Formula	System	Functional	Remark	Result
ScPd3 on InAlAs2(001)	-	r2SCAN with HSE06 band edges	this method failed its lab check	electron barrier 0.56 eV; hole barrier 0.80 eV
V3Rh on Si (110)	-	r2SCAN with HSE06 band edges	this method failed its lab check	electron barrier 0.60 eV; hole barrier 0.52 eV
HfAl3 on AlN (000-1)	-	r2SCAN with HSE06 band edges	this method failed its lab check	electron barrier 1.80 eV; hole barrier 3.81 eV
TaV2 on GaN (0001)	-	r2SCAN with HSE06 band edges	this method failed its lab check	electron barrier 0.05 eV; hole barrier 3.10 eV
LaB6 on O-terminated diamond (001)	-	r2SCAN with HSE06 band edges	this method failed its lab check	electron barrier 4.52 eV; hole barrier 0.78 eV
F interstitial at the TiN(001)/Si(001) interface	1.35×10¹⁴ cm⁻²	HSE06	an idealized interface; the same calculation in r2SCAN failed its lab check	electron barrier 0.72 eV; hole barrier 0.43 eV
interface between Na (110) and Zr-terminated CaZrO3 (010)	-	r2SCAN+rVV10 with HSE06 band edges	-	electron barrier 0.68 eV
Y on InGaP2(110)	-	r2SCAN with HSE06 band edges	this method failed a lab check: a barrier's change between two contacts on one III–V crystal; this method failed a lab check: a barrier's change between two nitrides or other such compounds on Si or Ge	electron barrier 0.74 eV; hole barrier 0.99 eV
Sr (0001) [P63/mmc]/HfO2 (101) [P42/nmc] stack	-	r2SCAN+rVV10 with HSE06 band edges	this method failed a lab check: a barrier's change between two metals on one substrate	electron barrier 0.94 eV; hole barrier 5.37 eV
SrRuO3 (010) [Pnma]/Ga2AsP (001) [P-4m2] [zincblende (100)] stack	-	r2SCAN+rVV10 with HSE06 band edges	this method failed a lab check: a barrier's change between two metals on one substrate	electron barrier 0.84 eV; hole barrier 0.92 eV
ErPt3 on β-Ga2O3 (100)	-	r2SCAN with HSE06 band edges	this method failed its lab check; 4f levels left out	electron barrier 0.14 eV; hole barrier 4.05 eV
LaCu2 on CdZnTe2(001)	-	r2SCAN with HSE06 band edges	this method failed its lab check	electron barrier 0.14 eV; hole barrier 1.34 eV